## tetragonal VHfCN (P4/nmm, No. 129)
DFT (LDA) results
electronic density of states near the Fermi level (within about 0.2 eV): 0.441 states/eV per atom